DFT results

crystal, case, theory, remark, "E_B(In 3d5/2) (adsorbate-free surface E_vac = 0, calibrated to one experimental line) [eV]"
bare amorphous InGaZnO4, "surface In atom (bonded to 3 O, and to C of the adsorbate; 0.6 Å below the adsorbate-free surface's top heavy atom) beside reacted InEt3 (split into C4H10In (on O) and C2H5 (on In)), coverage 0.86 per nm²", HSE06 ΔSCF on r2SCAN+rVV10 geometries, "its lab check passed, but had no case like this; one small patch, and a learned potential made the glass; its calibration, in a metal, may not carry over; other products may be lower", 450.44
uncovered (111) face of In2O3 in its bixbyite form, "surface In atom (bonded to 5 O, and to O of the adsorbate; 1.2 Å below the adsorbate-free surface's top heavy atom; one of 2 alike) beside reacted acetic acid (split into C2H3O2 (on In) and H (on O)), coverage = 0.56/nm2", HSE06 ΔSCF on r2SCAN+rVV10 geometries, "its calibration, in a metal, may not carry over; other products may be lower", 449.56